Simulation summary

PBEsol+D3(BJ)-ATM predicts that zinc-blende HgSe (space group F-43m) (+2.4% (111) biaxial strain, out-of-plane dimension fixed) has a strain energy per atom of 12.02 meV per atom and an average of the two in-plane principal stresses (tension taken as positive) of 2.742 GPa. PET-MAD-S 1.6 (machine-learned potential) gives rock-salt TaC (uniaxially strained by +1.5% along [001]) a strain energy per atom of 4.251 meV per atom and a uniaxial stress σ (positive in tension) of 8.096 GPa. PBEsol predicts that CuIn5Se8 (space group P-42m) (+2% biaxial strain in the (001) plane, other dimensions held) has a strain energy per atom of 3.855 meV per atom and an average of the two in-plane principal stresses (tension taken as positive) of 1.320 GPa. WC gives GeHf3O8 (space group C2) (applied [001]–[010] shear of +3.38%) (remark: doubtful: it includes the strain energy of another functional's geometry) a strain energy per atom of 1.838 meV per atom. LDA gives a 2D sheet of HfZrSe4 (uniaxial strain εxx = +3%, x ∥ shortest lattice vector) a strain energy per atom of 7.183 meV per atom and a 2D uniaxial stress σ (positive in tension) of 1.982 N/m. GFN1-xTB (tight binding) gives ZrTi3N4 (space group C2/m) (+2% biaxial strain in the (010) plane) a strain energy per atom of 10.33 meV per atom and an average of the two in-plane principal stresses (tension taken as positive) of 8.385 GPa. PET-OMAD-S (machine-learned potential) predicts that YScInN3 (space group P3m1) (-3% uniaxial deformation along [0001], cell otherwise fixed) has a strain energy per atom of 11.85 meV per atom and a uniaxial stress σ (positive in tension) of -9.949 GPa. MACE-MPA-0 (machine-learned potential) predicts that E-phase TiNiSi (+3% uniaxial deformation along [010], cell otherwise fixed) has a strain energy per atom of 8.231 meV per atom and a uniaxial stress σ (positive in tension) of 6.423 GPa. vdW-DF2 predicts that Se (space group P3121) (+2% biaxial strain in the (0001) plane) has a strain energy per atom of 1.676 meV per atom and an average of the two in-plane principal stresses (tension taken as positive) of 0.413 GPa. MEAM (force field) predicts that Mn3Co4 (space group R-3m) ((0001) biaxial strain, ε = -2%) has a strain energy per atom of 9.201 meV per atom and an average of the two in-plane principal stresses (tension taken as positive) of -6.717 GPa. non-SCC DFTB (tight binding) gives wurtzite BN (uniaxially strained by +3% along [11-20]) a strain energy per atom of 10.98 meV per atom and a uniaxial stress σ (positive in tension) of 17.55 GPa. PBE predicts that Sc3InO6 (space group R3) (-3.6% uniaxial strain along [0001]) has a strain energy per atom of 9.352 meV per atom and a uniaxial stress σ (positive in tension) of -6.448 GPa. SevenNet-l3i5 (machine-learned potential) predicts that HfZrO4 (space group Cmmm) (-2% biaxial strain in the (001) plane) has a strain energy per atom of 10.77 meV per atom and an average of the two in-plane principal stresses (tension taken as positive) of -6.722 GPa. PET-OMat-S (machine-learned potential) gives tetragonal BaO2 (space group I4/mmm) (+1% uniaxial strain along [100]) a strain energy per atom of 0.483 meV per atom and a uniaxial stress σ (positive in tension) of 0.897 GPa. MACE-MPA-0 (machine-learned potential) gives SnGe3 (space group P63mc) ((0001) biaxial strain, ε = +1%) a strain energy per atom of 1.896 meV per atom and an average of the two in-plane principal stresses (tension taken as positive) of 1.129 GPa. PBEsol gives SiO2 (space group P6222) (+3% biaxial strain in the (11-20) plane, other dimensions held) a strain energy per atom of 21.69 meV per atom and an average of the two in-plane principal stresses (tension taken as positive) of 8.706 GPa.